DFT results

Q: What does r2SCAN+rVV10 give for a bilayer of α-In2Se3-type In2S3 (fourfold side up) on α-In2Se3-type In2S3 (fourfold side down) with its upper layer shifted 5/12 of the cell's long diagonal from AbBcA AcBbA stacking (at -2% biaxial strain, sites lettered from the bottom, anions in capitals, AbBcA BaCcB is at 1/3) (remark: not checked against measurements; a layer's own planes slip at some shifts, so it may keep its form only by symmetry)?
A: The E − E(AbBcA BaCcB) is 8.99 meV per unit cell, the d_int (distance between the layers' facing atomic planes) is 3.081 Å and the potential step ΔV (upper minus lower vacuum) is 4.7 mV.